Formula & System & Functional & Remark & Result \\
\hline
AlOF in amorphous form & ligand transfer F* + HCOOH → HCOO* + HF, which hands HCOO to a top Al atom (originally bonded to 4 F and 2 O), 1.39 nm² surface cell & RPBE//r²SCAN+rVV10 & not checked against measurements; one site of one small amorphous model; the starting site has a lower form & reaction energy from the separated reactants to the separated products, in the surface's lowest form found 0.27 eV \\
SiF(CH3)2* → Si(CH3)2* + F* on Pt(111) & - & rev-vdW-DF2 & not checked against measurements & energy of reaction with all species adsorbed separately 1.46 eV \\
surface step Al(CH3)I* → AlI* + CH3* on Al-terminated ZrAl3(110) with the D0₂₃ structure & - & RPBE//rev-vdW-DF2 & this method puts whole depositions too far uphill & energy of reaction with all species adsorbed separately 0.26 eV \\
the reaction Al(CH3)2Cl* → Al(CH3)2* + Cl* on Al-terminated Al3Ta(110) precovered with 8.6 C per nm² & 1.4 nm² cell & r²SCAN+rVV10//rev-vdW-DF2 & this method puts whole depositions too far uphill; the surface itself rearranges; an adsorbed state may be short-lived; it may split as it lands; the layer rearranges into a higher form than its reference, and a lower one may exist; the layer rearranges into a lower form than its reference; the layer has a lower arrangement that the search missed; may include a further rebuilding of the surface & energy of reaction with all species adsorbed separately -0.60 eV \\
reaction WOCl4* + Si* → WOCl3* + SiCl* on Si-terminated tetragonal WSi2(112) precovered with 12.1 O per nm² & surface cell area 1.24 nm² & r²SCAN+rVV10//rev-vdW-DF2 & this method puts whole depositions too far uphill; the surface itself rearranges; it may split as it lands; the layer rearranges into a higher form than its reference, and a lower one may exist; an adsorbed state may be short-lived; may include a further rebuilding of the surface & energy of reaction with all species adsorbed separately 0.53 eV \\
reaction HCOOH* → HCO* + OH* on Ir(111) precovered with 1.2 (EtCp) per nm² & surface cell area 1.61 nm² & r²SCAN+rVV10//rev-vdW-DF2 & not checked against measurements & energy of reaction with all species adsorbed separately -0.06 eV \\
AlH3Cl* + Cu* → AlH2Cl* + CuH* step on Al/Cu-terminated θ-phase CuAl2(101) & - & rev-vdW-DF2 & this method puts whole depositions too far uphill & energy of reaction with all species adsorbed separately -0.22 eV \\
organosilicate glass (SiCOH) with one methyl group to three Si (modelled as Si30C10O55H30) & reaction Si-O + CH3OH → Si-OCH3 + H-O of one molecule with one Si-O bond, at one 1.62 Å bond picked for a low transition state, with the attacked Si bonded to 4 O, and the leaving O to 2 Si at an angle of 122° to the bond & r²SCAN+rVV10 & this method missed its lab check on reaction energies; the glass is a bond-switching model & reaction energy relative to the gas-phase molecule and the pristine glass (negative = exothermic) -0.34 eV \\
decomposition of adsorbed Hf(NH2)Br2 to adsorbed HfBr2 and adsorbed NH2 on Hf/N-terminated HfN(100) & - & rev-vdW-DF2 & this method puts whole depositions too far uphill & energy of reaction with all species adsorbed separately 0.52 eV \\
bond-breaking step NH3* → NH2* + hydrogen adatom on ruthenium (0001) with a preadsorbed CO density of 9.8 nm⁻² & surface cell area 1.02 nm² & optB88-vdW//rev-vdW-DF2 & not checked against measurements & energy of reaction with all species adsorbed separately 0.50 eV \\
reaction Rh(C2H4)2* → Rh(C2H4)* + C2H4* on Al/Rh-terminated RhAl(110) precovered with 4.0 Al(CH3) per nm² & surface cell area 1.01 nm² & rev-vdW-DF2 & this method puts whole depositions too far uphill; an adsorbed state may be short-lived; the layer rearranges into a lower form than its reference & energy of reaction with all species adsorbed separately -1.14 eV \\
HCHO* → CH2* + O* on Mo(110) already carrying 6.2 × 10¹⁴ Br adatoms/cm² & surface cell area 1.12 nm² & RPBE//rev-vdW-DF2 & not checked against measurements & energy of reaction with all species adsorbed separately -1.81 eV \\